[BLYP] In3AlGa2N5As in Cm (remark: doubtful: it includes the strain energy of another functional's geometry): energy of mixing from In3Ga3N5As and In3Al3N5As in the Cm structure = -3.500 meV/atom